transition-state theory on r2SCAN+rVV10 predicts that the reaction O-H* + O-Cu(dmap)* → (O)2Cu* + Hdmap (later ligand exchange; following O-H* + Cu(dmap)2 → O-Cu(dmap)* + Hdmap; the grafted Cu is bonded to one O of the surface; dmap = 1-dimethylamino-2-propoxo) on amorphous SiO2 surface with an OH density of 4.1 nm⁻² (1.45 nm² cell) (remark: this method missed its lab check on barriers; may be largely strain; one patch of a glass that a learned potential made; the products lie above the transition state) has a log10(k/s⁻¹) from the start of the reaction path at 100 °C of 11.5, a log10(k/s⁻¹) from the start of the reaction path at 200 °C of 11.8, a log10(k/s⁻¹) from the start of the reaction path at 300 °C of 12.0 and a log10(k/s⁻¹) from the start of the reaction path at 400 °C of 12.1. PBEsol ΔSCF on r2SCAN+rVV10 geometries gives a surface O atom (bonded to H and Hf, and to Ti of the adsorbate; donating an H bond to O; 0.1 Å below the adsorbate-free surface's top heavy atom) beside the adsorbed product of the step O-H* + Ti(OiPr)4 → O-Ti(OiPr)3* + iPrOH on hydroxylated monoclinic HfO2(-111), with 2.3 terminal OH, 2.3 bridging OH and 2.3 H2O per nm² (coverage 0.76 per nm²) (remark: its lab check passed, but had no case like this; the product may have lower forms) a BE(O 1s) relative to E_vac of the surface prior to adsorption (single-line experimental calibration) of 535.80 eV and an O 1s BE shift from the substrate signal of 0.91 eV. DLPNO-CCSD(T)/CBS//B3LYP-D4 plus ωB97M-V/SMD solvation predicts that the aqueous oxidation of the Si-C bond in Si(OH)2F-CH2SiH3, a cluster model of SiC or SiCO, by the HO2⁻ anion (3 further explicit waters, etchant at 1 mol/L, multistep oxidation) (remark: this method missed its lab check) has a free energy of the pre-reaction complex with respect to the isolated reactants at 25 °C of -17.1 kJ/mol, a G_rel of the 1st TS (forming Si–O bond, 25 °C, zero at separated reactants) of 18.4 kJ/mol, a ΔG of the adduct intermediate with respect to the separate reactants at 25 °C of -8.0 kJ/mol, a relative Gibbs free energy of transition state 2 vs. separated reactants, C–O bond forming, Si–C and O–O bonds breaking and H transfer, at 25 °C of 85.3 kJ/mol and a Gibbs free energy change from the separated reactants to the product complex at 25 °C of -328.3 kJ/mol. RPBE predicts that a periodically ordered alloy containing 1 Te_N per 8 N lattice sites in AlN (#186) (wurtzite structure, neutral Al8N7Te cell of symmetry P3m1, in tension along [0001], other stresses relaxed) (remark: not checked against measurements; the structure may change to another form before the highest stress; earlier instabilities weren't tested; the guest probably rearranges at a first, lower peak) has an ideal tensile strength (a later, higher peak of the true stress) of 20.3 GPa. rev-vdW-DF2//r2SCAN+rVV10 predicts that the etch step (*Si)(*SiH)SiI2 → the surface without it + SiI2(g) (SiI2 leaving; once the site has reacted with 1 HI) on Si(110), with one H on each top Si atom (1.25 nm² cell) (remark: r2SCAN+rVV10 missed its lab check on barriers; its electronic state is in doubt) has an energy barrier of 1.12 eV and a backward barrier from the surface-bound products of 0.94 eV. hybrid DFT (HSE06) gives an Y-for-Al substitution neighboring a Zn-for-Al substitution in α-Al2O3 (charge +2, spin 3/2, about C1 symmetry, nucleus: O with 4 Al at 1.88 to 2.04 Å, 2.45 Å from the atom with the most spin) (remark: the ground state is unsure) an isotropic ¹⁷O HFCC of -7.34 MHz, a ¹⁷O anisotropic HFCC A_aniso (A∥ = A_iso + 2A_aniso) of -8.55 MHz, an oxygen-17 quadrupole coupling constant (QCC) of -1.20 MHz, an asymmetry parameter η of 0.77, a local spin population from Voronoi analysis of 0.147 electrons and a site-projected net spin of s character (PAW sphere) of 0.004 electrons. RPBE predicts that Ni at the (114)[1-10] Σ9 STGB of fcc Cu (0.92 solute atoms per nm²) (remark: the same calculation in r2SCAN missed its lab check; a lower structure may exist; the solute's site lies off the boundary plane) has a strongest-binding-site segregation energy, relative to the most stable site in bulk Cu (negative if bound) of 0.00 eV. r2SCAN+rVV10 predicts that the ligand transfer F* + BCl3 → Cl* + BFCl2, which hands Cl to a top Ba atom (originally bonded to 7 F) on BaF2 (111) surface (1.48 nm² cell) (remark: this method missed its lab check on barriers; a lower path may exist; the saddle may be that of another motion) has an intrinsic barrier from the adsorbed state of 0.50 eV, an apparent activation barrier relative to the separated reactants of -1.21 eV and a barrier for the reverse step, starting from an intermediate of 0.13 eV. HSE06 ΔSCF on r2SCAN geometries predicts that In2O3 in the amorphous state (defect-free, quenched sample 5) (remark: such values missed their lab check; a learned potential made the glass) has a shift in the average binding-energy separation (O 1s minus In 3d) with respect to crystalline In2O3 of -0.15 eV. rev-vdW-DF2//r2SCAN+rVV10 gives the etch step *TaOF + *F → TaOF2(g) (the Ta is an adatom, and takes F from the terrace) on F-covered Ta(110) (0.8 F atoms per nm² on the terrace) (1.23 nm² cell) (remark: not checked against measurements; a higher saddle may lie on the way; its electronic state is in doubt; the product is barely a minimum) a backward barrier from the adsorbed product state of 0.04 eV. r2SCAN ΔSCF on r2SCAN+rVV10 geometries gives a surface Mo atom (bonded to 10 Mo, and to N of the adsorbate; 0.2 Å above the adsorbate-free surface's top heavy atom; one of 3 alike) beside intact adsorbed Hf(NEtMe)4 on uncovered (110) face of molybdenum (coverage 0.65 per nm²) (remark: its lab check passed, but had no case like this) a BE(Mo 3d5/2) relative to the Fermi edge with single-line experimental calibration of 227.78 eV, a Mo 3d5/2 BE shift from the substrate signal of -0.12 eV, a Mo 3d5/2 XPS shift due to initial-state effects, measured from the substrate's own peak of 0.00 eV and a Mo 3d5/2 XPS shift due to final-state effects, measured from the substrate's own peak of -0.12 eV.